PdAu2Be3 [P-3m1, #164]
functional: DFT (r2SCAN)
formation enthalpy: -0.26 eV per atom

Mg2Si5O12 [I222]
functional: DFT (r2SCAN)
formation enthalpy: -3.00 eV per atom

HfZrO4 [Pmma]
functional: PBE0
formation enthalpy: -3.62 eV per atom

TiPd5Hg2 [I4/mmm]
functional: DFT (r2SCAN)
formation enthalpy: -0.40 eV per atom

Be3SiAs2Te2 [P-4m2]
functional: r2SCAN+rVV10
formation enthalpy: -0.36 eV per atom

Ba3GaN3 [P21/c, #14]
functional: HSEsol
formation enthalpy: -0.58 eV per atom

Ta2Os3IrZn2 [P-4m2, #115]
functional: DFT (r2SCAN)
formation enthalpy: -0.34 eV per atom

MnCoRhSi [P4/nmm]
functional: DFT (r2SCAN)
formation enthalpy: -0.62 eV per atom

Os2Ir3 [R-3m, #166]
functional: revTPSS
formation enthalpy: 0.04 eV per atom

Cu2ZnGaSi2P3S3 [P2, #3]
functional: r2SCAN+rVV10
formation enthalpy: -0.53 eV per atom

Be3WN4 [P-43m, #215]
functional: DFT (r2SCAN)
formation enthalpy: -0.95 eV per atom

NbIrGe [Pnma, #62]
functional: r2SCAN+rVV10
formation enthalpy: -0.60 eV per atom

Cu3Si (tricopper silicide) [P63/mmc, #194]
functional: DFT (r2SCAN)
formation enthalpy: -0.05 eV per atom
observed: Cu3Si (phase not stated): formation enthalpy = -13.6 kJ/mol

Cu3InTe2I2 [P-4m2, #115]
functional: DFT (r2SCAN)
formation enthalpy: -0.28 eV per atom

Ta4N5 [I4/m, #87]
functional: r2SCAN+rVV10
formation enthalpy: -1.34 eV per atom

Pb2Ge3Te5 [R3m, #160]
functional: r2SCAN+rVV10
formation enthalpy: -0.19 eV per atom

Cs2Ba2SbP [Cmm2, #35]
functional: r2SCAN+rVV10
formation enthalpy: -0.91 eV per atom

Rb3KBa4Ti4Nb4O24 [R3m, #160]
functional: DFT (r2SCAN)
formation enthalpy: -3.06 eV per atom

Mn3RhPd2 [C2/m, #12]
functional: DFT (r2SCAN)
formation enthalpy: -0.50 eV per atom

Sr2Hf2(O2)F10 [C2/m]
functional: r2SCAN+rVV10
formation enthalpy: -3.85 eV per atom

Ca3YCoHf5Ti6O28 [P1, #1]
functional: r2SCAN+rVV10
formation enthalpy: -3.50 eV per atom

Cs2NaP3O6S3 [P213]
functional: DFT (r2SCAN)
formation enthalpy: -1.84 eV per atom

Ti2SnO6 [P321, #150]
functional: DFT (r2SCAN)
formation enthalpy: -2.81 eV per atom

Th2S3 (thorium sesquisulfide) [Pnma, #62]
functional: DFT (r2SCAN)
formation enthalpy: -2.23 eV per atom
observed: formation enthalpy = -262 kcal/mol (298 K)